DFT-r2SCAN gives Sn4Cu2Sr3 [C2/m] a dNN(Cu–Sn) of 2.53 Å, a dNN(Sr–Cu) of 3.44 Å and a dNN(Sr–Sn) of 3.49 Å. DFT-r2SCAN gives Ga8FeHo2 [P4/mmm] a dNN(Fe–Ga) of 2.47 Å, a dNN(Ga–Ga) of 2.61 Å and a dNN(Ho–Ga) of 2.97 Å. DFT-r2SCAN predicts that InIrZr2 [P4/mmm] has a dNN(Zr–Ir) of 2.84 Å and a dNN(In–In) of 3.07 Å. r2SCAN+rVV10 gives Na3Nd3ZrSe8 [R-3m] a dNN(Zr–Se) of 2.74 Å, a dNN(Nd–Se) of 2.93 Å and a dNN(Na–Se) of 2.99 Å.